{"formula": "Nb₂SbTi", "sg": "P4₂/mmc", "xc": "GGA-PBEsol", "ΔEf [eV per atom]": -0.35}
{"formula": "GeHfO₈Sn₂", "sg": "Pmmm", "xc": "r²SCAN", "effective mass of electrons [mₑ]": 0.28}
{"formula": "ordered Cs₀.₅Rb₀.₅LiS", "sg": "P4mm", "xc": "GGA-PBEsol", "calculated direct band gap [eV]": 2.861}
{"formula": "At₂Cs₂ORb₂", "sg": "I4/mmm", "xc": "GGA-PBEsol", "effective mass of electrons [mₑ]": 0.28}